## IrRhB2O6 (R-3), lead atom occupying an iridium lattice site (PbIr), 1/4 substitution
r2SCAN+rVV10 results
calculated largest Eg near the Fermi energy: 0.944 eV
calculated occupied-unoccupied gap: 0.000 eV

## SnSbAs2 (R3m)
DFT (LDA) results
remark: doubtful: it includes the strain energy of another functional's geometry
formation energy per atom: 0.05 eV per atom

## AlZn2Hf5 (Fmmm)
DFT-HSE06 results
volume: 19.4 A^3/atom

## SnZrHf2S8 (C2/m)
r2SCAN+D3(BJ)-ATM+SOC results
hole conductivity effective mass (directional harmonic mean): 0.870 mₑ

## InPd2 (Pnma), nickel atom occupying a palladium lattice site (NiPd) (site 1 of 2), 1/16 substitution
DFT-PBEsol results
substitution energy: 0.84 eV

## Na2KCsTe2 (P-3m1)
DFT-r2SCAN results
hole conductivity effective mass (directional harmonic mean): 0.792 mₑ

## ZnGe2O5 (C2/c)
rigid-ion Morse (force field) results
Voigt–Reuss–Hill shear modulus: 65.10 GPa
aggregate Young's modulus Y (VRH): 173.2 GPa
maximum zone-centre vibrational frequency of the computational cell: 954.4 cm^-1
Poisson's ratio from the Hill-averaged bulk and shear moduli: 0.331
speed of sound (longitudinal, polycrystalline): 6.928 km/s
vt (polycrystal): 3.486 km/s

## PdTa2S6 (C2/m)
HISS results
DOS within ~0.4 eV of EF: 0.018 states/eV per atom

## Hf5C4N (C2/m), neutral oxygen interstitial defect (O_{i}), simulation box of 30 atoms
HISS results
DOS within ~0.4 eV of EF: 0.114 states/eV per atom

## LAO(010) (C2/c), 9.8 Å thick
DFT-r2SCAN results
surface energy γ: 1.16 J/m²

## Ag2CuSnSe4 (I-42m), (100) surface, 11.4 Å film
DFT (LDA) results
E_vac − EF: 5.07 eV

## CuBiSe2 (Pnma)
DFT-r2SCAN results
lattice parameter along the a axis: 6.536 angstrom
lattice parameter b: 4.106 angstrom
c: 14.97 angstrom

## Sn4Ga3MgSr2 (C222), neutral tin vacancy (VSn) (site 3 of 3), simulation box of 30 atoms
MS0 results
DOS within ~0.4 eV of EF: 0.416 states/eV per atom

## Al4Cu2Fe(0001) (R-3m), 19.7 Å thick
DFT-PBEsol results
net spin moment: 0.07 μ_B/atom

## ordered WS1.5Te0.5, isolated sheet
rMGGAC results
remark: doubtful
E_vac − E_CBM: 4.27 eV

## MoWC(10-10) (P-3m1), 10.5 Å thick
DFT-r2SCAN results
surface energy γ: 3.17 J/m²

## palladium, titanium substitutional (TiPd), 1/27 substitution
DFT-PBEsol results
substitution energy: -3.46 eV

## W2GaSi3 (P4mm), neutral Si vacancy (next to 4 Ga, 1 Si and 5 W), 24-atom cell
DFT-r2SCAN results
DOS within ~0.4 eV of EF: 0.439 states/eV per atom

## CaAu2Si2, (100) film, about 11 Å thick, with Ag for the outermost Au
DFT-HSE06 results
calculated band gap Eg: 0.00 eV

## CdNiF4 (Cmmm), (100) surface, 10.4 Å film
LDA+U results
maximum spin magnetic moment on a single atom: 1.778 μ_B

## Fe5CoPt4 (Pmmm), (110) surface, 6.5 Å film
vdW-DF2 results
net spin moment: 1.72 μ_B/atom

## Pd12Mo(001) (Im-3), 3.7 Å thick
DFT-HSE06 results
remark: doubtful: it includes the strain energy of another functional's geometry
surface energy γ: 1.66 J/m²

## Sn2Ge2SeS5 (P21)
rev-vdW-DF2 results
hole conductivity effective mass (directional harmonic mean): 0.800 mₑ
mixing energy relative to SnGeSe3 and SnGeS3 in the P21/c structure: 4.988 meV per atom

## BaAg2BiAs (P4/nmm), (100) surface, 9.4 Å film
HSEsol results
E_vac − EF: 3.82 eV

## ordered Sn0.5Si0.5 (P63/mmc)
DFT-r2SCAN results
volume: 27.1 A^3/atom

## GaTa2C MAX phase (P63/mmc), lithium atom occupying a tantalum lattice site (LiTa), 1/16 substitution
DFT-r2SCAN results
lattice parameter along the a axis: 3.103 angstrom
c: 13.56 angstrom
mean dopant-site bond length (CN = 3): 2.148 angstrom
per-atom volume change ΔV/V0: -0.292 %

## ReNa2RbO4 (I-4)
DFT-r2SCAN results
remark: doubtful
CBM effective mass: 3.47 mₑ

## tetragonal nickel chromite, platinum atom occupying a nickel lattice site (PtNi), 1/4 substitution
DFT-PBEsol results
mean dopant-site bond length (CN = 4): 2.092 angstrom

## PtZn3 (C2/m), neutral Zn vacancy (site 1 of 3), 32-atom cell
DFT-r2SCAN results
DOS within ~0.4 eV of EF: 0.291 states/eV per atom

## PtHf2S3Se3, phosphorus atom occupying a selenium lattice site (PSe) (site 1 of 3) in a sheet, 1/9 substitution
DFT-HSE06 results
remark: doubtful: it includes the strain energy of another functional's geometry
substitution energy: 2.23 eV

## LaY2Ni4Zn2 (C2/m), (010) surface, 4.1 Å film
DFT-PBEsol results
E_vac − EF: 2.72 eV

## BaRhCu2 (R3m), neutral Rh vacancy, 32-atom cell
r2SCAN+SOC results
remark: doubtful: the average over energy may be far from the value at the Fermi level itself, and can even change the other way
DOS within ~0.4 eV of EF: 0.515 states/eV per atom